ZnO(10-10) (wurtzite), fluorinated, 11.9 F per square nanometre, surface Zn atom (bonded to 2 F and 2 O, and to Cl of the adsorbate; 1.2 Å below the adsorbate-free surface's top heavy atom) beside reacted AlCl3 (split into AlCl2 (on F and O) and Cl (on Zn)), coverage 0.75 per nm² | r²SCAN on r²SCAN+rVV10 geometries (remark: the surface is metastable, as it has a lower form; other products may be lower) | Bader atomic charge q(Zn) in the electronic ground state: 1.35 e | Bader charge on core-ionised Zn, counting the hole's positive charge: 1.94 e